Calculated properties

| crystal | system | method | remark | smallest bond length d(Hf–O) [Å] | length of the longest hafnium–oxygen bond [Å] | interatomic distance of the Hf-Xe bond (substrate to adsorbate) [Å] |
|---|---|---|---|---|---|---|
| hydroxylated monoclinic HfO2(-111) surface (2.3 terminal OH/nm², 2.3 bridging OH/nm²) | surface Hf atom (bonded to 6 O, and to Xe of the adsorbate; 1.9 Å below the adsorbate-free surface's top heavy atom) beside reacted XeF2 (split into Xe (on Hf) and 2 × F (on Hf)), coverage 0.76 per nm² | r2SCAN+rVV10 | other products may be lower | 1.99 | 2.24 | 3.50 |